r2SCAN+SOC run on orthorhombic yttrium metaborate [#72] finished: calculated lowest direct band-gap energy E_dir = 5.867 eV
PBEsol run on trigonal Sn3HfTe8 [#164] finished: calculated electronic band gap = 0.00 eV
PBE run on orthorhombic aluminium niobate [#51] finished: mass per unit volume = 3.801 g/cc, avg. NN distance rNN = 1.906 angstrom, a = 7.383 angstrom, b = 3.074 angstrom, lattice parameter c = 7.079 angstrom, ⟨d⟩ from the Al site to its 7 NNs = 2.113 angstrom
r2SCAN run on RuCu2Al6 [I4/mmm], at 4.5 GPa finished: volume change = -3.706 %
PBEsol run on cubic CoAl2Ru [#225], at a pressure of 20 GPa finished: N(E) within ~0.2 eV of EF = 0.451 states/eV per atom, average vF = 5.166 10⁵ m/s
PBEsol run on tetragonal Pt3FePd4 [#139] finished: V/N = 14.5 Å³ per atom
PBEsol run on cubic WHfEuAgO6 [#216], lattice parameters set to NaEuHfWO6 values finished: avg. NN distance rNN = 2.126 angstrom, ⟨d⟩ from the Ag site to its 12 NNs = 2.824 angstrom
PBE+D3 run on trigonal sulphur [#152] (remark: without LO-TO splitting) finished: ω_max(Γ) = 476 cm-1 [experiment: S (orthorhombic (rhombic), Fddd): highest zone-centre phonon 477 cm⁻¹ (100 K, Raman-active Ag internal mode, Raman scattering)]